A Zn atom (bonded to 4 O at 1.91 to 2.03 Å) in amorphous indium gallium zinc oxide with an atomic ratio of In:Ga:Zn = 1:1:2 (quenched sample no. 3, free of defects) was studied in DFT (r2SCAN) (remark: such values missed their lab check; a learned potential made the glass), where its QCC C_Q for Zn-67 equals 15.2 MHz and its EFG asymmetry parameter η equals 0.54. A Zn atom (bonded to 4 O; 3.65 Å from the defect) at an O vacancy holding one H (charge -1; as H on metal; the missing O was bonded to 3 In and 1 Zn; nearest metals Zn at 1.9 Å, In at 2.2 Å, In at 2.2 Å, In at 2.8 Å and Zn at 3.5 Å) in amorphous indium gallium zinc oxide with an atomic ratio of In:Ga:Zn = 2:1:1 was studied in DFT (r2SCAN) (remark: such values missed their lab check; a learned potential made the glass; it may ionize in a larger cell; metals trap two of the electrons, and in HSE06 such forms are almost never as stable as charge +1), where its QCC C_Q for Zn-67 equals 24.3 MHz and its EFG asymmetry parameter η equals 0.46. A Zn atom (bonded to 4 O; 3.79 Å from the defect) at an O vacancy holding one H (charge -1; as H on metal; the missing O was bonded to 2 In and 1 Ga; nearest metals Ga at 1.9 Å, In at 2.0 Å, In at 2.2 Å, Zn at 3.3 Å and Zn at 3.4 Å) in InGaZnO4 in a low-density amorphous state at 4.75 g/cm³ was studied in LAK on r2SCAN geometries (remark: such values missed their lab check; a learned potential made the glass; the structure isn't a minimum in HSE06; metals trap two of the electrons, and in HSE06 such forms are almost never as stable as charge +1), where its QCC C_Q for Zn-67 equals -27.6 MHz. Within HSE06 on r2SCAN geometries, a Zn atom (bonded to 4 O; 3.85 Å from the defect) at an O vacancy (charge +2; the missing O was bonded to 3 In and 1 Zn; nearest metals In at 2.1 Å, Zn at 2.1 Å, In at 2.3 Å, In at 2.7 Å and In at 3.3 Å) in amorphous indium gallium zinc oxide with an atomic ratio of In:Ga:Zn = 2:1:2 (remark: such values missed their lab check; a learned potential made the glass) is found to have a QCC C_Q for Zn-67 of 18.6 MHz. A Zn atom (bonded to 4 O at 1.97 to 2.10 Å) in non-crystalline Ga-Zn oxide of metal composition Ga:Zn = 5:1 (quenched sample no. 2, free of defects) was studied in LAK on r2SCAN geometries (remark: such values missed their lab check; a learned potential made the glass), where its QCC C_Q for Zn-67 equals 17.0 MHz. A Zn atom (bonded to 4 O at 1.95 to 2.03 Å) in non-crystalline Ga-Zn oxide of metal composition Ga:Zn = 1:5 (quenched sample no. 2, free of defects) was studied in DFT (r2SCAN) (remark: such values missed their lab check; a learned potential made the glass), where its QCC C_Q for Zn-67 equals -11.8 MHz and its EFG asymmetry parameter η equals 0.55. A Zn atom (bonded to 4 O and 1 H; to 5 O without the defect; 1.85 Å from the defect) at interstitial H (charge -1; as H on metal; nearest metals Ga at 1.8 Å, Zn at 1.9 Å, In at 2.0 Å, Ga at 3.3 Å and Zn at 3.7 Å) in amorphous indium gallium zinc oxide with an atomic ratio of In:Ga:Zn = 2:2:1 was studied in HSE06 on r2SCAN geometries (remark: such values missed their lab check; a learned potential made the glass; usually not the lowest form at this charge), where its QCC C_Q for Zn-67 equals 21.9 MHz. A Zn atom (bonded to 4 O; 2.60 Å from the defect) at an O vacancy (charge 0; the missing O was bonded to 1 In and 2 Zn; nearest metals In at 1.7 Å, Zn at 1.7 Å, Zn at 2.6 Å, In at 3.5 Å and In at 3.6 Å) in non-crystalline In-Zn oxide of metal composition In:Zn = 5:1 was studied in LAK on r2SCAN geometries (remark: such values missed their lab check; a learned potential made the glass), where its QCC C_Q for Zn-67 equals -26.5 MHz.